Simulation summary

At the r2SCAN meta-GGA level, CaO5V3 [#63] shows a density of 4.83 g/cm³, an energy above competing phases of 5 meV/atom and a cohesive energy of 6.10 eV/atom.
According to r2SCAN meta-GGA, Fe5Pt3 [#123] has a density of 13.27 g/cm³, an energy above competing phases of 42 meV/atom, a cohesive energy of 5.28 eV/atom and a states at Fermi level of 0.81 per eV per atom.
According to r2SCAN meta-GGA, ScB12 [Fm-3m] has a density of 2.86 g/cm³, an energy above competing phases of -18 meV/atom, a cohesive energy of 6.25 eV/atom and a states at Fermi level of 0.08 per eV per atom. Experiment gives ScB12 (Fm-3m) a density of 2.836 g/cm³ (cubic, X-ray density).
According to r2SCAN meta-GGA, Ag2MgGeO4 [Pc] has a density of 5.67 g/cm³, an energy above competing phases of 39 meV/atom and a cohesive energy of 4.32 eV/atom.
At the r2SCAN+rVV10 level, AsLiSn [#186] shows a density of 4.33 g/cm³, an energy above competing phases of 53 meV/atom and a cohesive energy of 3.09 eV/atom.
According to r2SCAN meta-GGA, Ag2S2SeSn [#36] has a density of 5.16 g/cm³, an energy above competing phases of 13 meV/atom and a cohesive energy of 3.20 eV/atom.
At the r2SCAN meta-GGA level, ilmenite-type MnO3Sn shows a density of 6.12 g/cm³, an energy above competing phases of 33 meV/atom and a cohesive energy of 4.88 eV/atom.
According to r2SCAN meta-GGA, Ta4W3Ru [Pmmm] has a density of 17.33 g/cm³, an energy above competing phases of 4 meV/atom, a cohesive energy of 7.96 eV/atom and a states at Fermi level of 0.40 per eV per atom.
At the r2SCAN meta-GGA level, Ag2S2Se2SiZn [#5] shows a density of 4.94 g/cm³, an energy above competing phases of 52 meV/atom and a cohesive energy of 3.36 eV/atom.
According to r2SCAN meta-GGA, Br8Na6Sr [#225] has a density of 3.32 g/cm³, an energy above competing phases of 19 meV/atom and a cohesive energy of 3.17 eV/atom.
According to r2SCAN meta-GGA, AuSb [P63/mmc] has a density of 11.16 g/cm³, an energy above competing phases of 60 meV/atom, a cohesive energy of 2.97 eV/atom and a states at Fermi level of 0.42 per eV per atom.
According to r2SCAN meta-GGA, RhSn2 [#140] has a density of 9.54 g/cm³, an energy above competing phases of 51 meV/atom, a cohesive energy of 4.31 eV/atom and a states at Fermi level of 0.39 per eV per atom. When RhSn2 (CoGe2 type) is measured, the density is 9.39 g/cm³ (low-temperature form).
At the r2SCAN meta-GGA level, In2SnTe [#122] shows a density of 5.41 g/cm³, an energy above competing phases of 3 meV/atom and a cohesive energy of 2.82 eV/atom.
At the r2SCAN+rVV10 level, elpasolite Cl6Cs2NaTb shows a density of 3.62 g/cm³ and an energy above competing phases of -29 meV/atom.
According to r2SCAN+rVV10, ZnGaAsS [R3m] has a density of 4.78 g/cm³, an energy above competing phases of 41 meV/atom and a cohesive energy of 3.38 eV/atom.
According to r2SCAN+rVV10, As2STe2 [#166] has a density of 5.65 g/cm³, an energy above competing phases of 28 meV/atom and a cohesive energy of 2.87 eV/atom.
According to r2SCAN+rVV10, CDy2F2 [#164] has a density of 8.59 g/cm³ and an energy above competing phases of -100 meV/atom.
At the HSE06 hybrid DFT level, scheelite-type NaNdO8W2 [#82] shows a density of 6.77 g/cm³ and an energy above competing phases of -18 meV/atom.
According to r2SCAN meta-GGA, Lu6Mn23 [Fm-3m] has a density of 7.80 g/cm³, an energy above competing phases of -38 meV/atom, a cohesive energy of 3.57 eV/atom and a states at Fermi level of 0.47 per eV per atom.
At the r2SCAN meta-GGA level, VMo2Re [Immm] shows a density of 12.08 g/cm³, an energy above competing phases of 42 meV/atom, a cohesive energy of 6.05 eV/atom and a states at Fermi level of 0.51 per eV per atom.
At the r2SCAN meta-GGA level, HoFe2Si2 [I4/mmm] shows a density of 7.18 g/cm³, an energy above competing phases of -39 meV/atom and a states at Fermi level of 0.28 per eV per atom.
At the r2SCAN meta-GGA level, C4Nb5Ti [#12] shows a density of 7.23 g/cm³, an energy above competing phases of 46 meV/atom, a cohesive energy of 7.37 eV/atom and a states at Fermi level of 0.38 per eV per atom.
At the r2SCAN meta-GGA level, HgS4Zn3 [#31] shows a density of 5.19 g/cm³, an energy above competing phases of 16 meV/atom and a cohesive energy of 2.87 eV/atom.
At the r2SCAN meta-GGA level, HfAu [P4/mmm] shows a density of 16.07 g/cm³, an energy above competing phases of 150 meV/atom, a cohesive energy of 5.33 eV/atom and a states at Fermi level of 0.86 per eV per atom.
According to r2SCAN meta-GGA, Fe3Ge2 [P-6m2] has a density of 7.55 g/cm³, an energy above competing phases of 94 meV/atom, a cohesive energy of 4.32 eV/atom and a states at Fermi level of 0.48 per eV per atom.
According to r2SCAN meta-GGA, Nb4ReTa4 [#12] has a density of 13.50 g/cm³, an energy above competing phases of 4 meV/atom, a cohesive energy of 7.31 eV/atom and a states at Fermi level of 0.94 per eV per atom.
At the r2SCAN+rVV10 level, ScInS3 [R3m] shows a density of 3.65 g/cm³, an energy above competing phases of 50 meV/atom and a cohesive energy of 4.66 eV/atom.
According to r2SCAN meta-GGA, CoOsS4 [#14] has a density of 7.14 g/cm³, an energy above competing phases of 10 meV/atom, a cohesive energy of 4.58 eV/atom and a states at Fermi level of 0.18 per eV per atom.
According to r2SCAN meta-GGA, Mn3Co4Sn [I4/mmm] has a density of 8.75 g/cm³, an energy above competing phases of 49 meV/atom, a cohesive energy of 4.07 eV/atom and a states at Fermi level of 0.72 per eV per atom.
At the r2SCAN+U level, brannerite-type MgV2O6 [C2/m] shows a density of 3.66 g/cm³ and an energy above competing phases of 12 meV/atom.
At the r2SCAN meta-GGA level, Al2Au4Ca [#139] shows a density of 11.47 g/cm³, an energy above competing phases of 29 meV/atom, a cohesive energy of 3.87 eV/atom and a states at Fermi level of 0.28 per eV per atom.
At the r2SCAN meta-GGA level, Y4PtAl3 [Pmm2] shows a density of 5.43 g/cm³, an energy above competing phases of 33 meV/atom and a states at Fermi level of 0.60 per eV per atom.